Formula  Symmetry  Method  Result
RhBe3  P-3m1  r²SCAN  logarithmic average phonon frequency ω_log in r2SCAN 24.5 meV; clean-limit London penetration depth 40 nm; ξ_clean (r²SCAN) 308 nm; Fermi-surface variation of the superconducting energy gap Δ calculated with r2SCAN 47 %; λ⟨ω²⟩ (r2SCAN) 781 meV²
NaPdH3  Pm-3m  r²SCAN  logarithmic average phonon frequency ω_log in r2SCAN 92.5 meV; λL (clean limit, r2SCAN) 33 nm; ξ_clean (r²SCAN) 5051 nm; λ⟨ω²⟩ (r2SCAN) 5104 meV²
CaC2-type YC2  -  r²SCAN  logarithmic average phonon frequency ω_log in r2SCAN 24.7 meV; λL (clean limit, r2SCAN) 35 nm; ξ_clean (r²SCAN) 285 nm; Fermi-surface variation of the superconducting energy gap Δ calculated with r2SCAN 22 %; λ⟨ω²⟩ (r2SCAN) 1181 meV²